{"compound": "Ga4Sr3O9", "space_group": "P-1, triclinic", "system": "Li in an interstitial position (Li_i)", "method": "r2SCAN, against HSE06's band edges", "defect's donor level, below the conduction-band bottom [eV]": 0.21, "defect's deepest level, from the nearer band edge [eV]": 0.21}
{"compound": "AlHg2CuSe4", "space_group": "I-4, tetragonal", "system": "Cd in an interstitial position (Cd_i)", "method": "a hydrogen-like model (on r2SCAN's band mass)", "remark": "a hydrogen-like estimate", "defect's donor level, below the conduction-band bottom [eV]": 0.00, "defect's deepest level, from the nearer band edge [eV]": 0.01}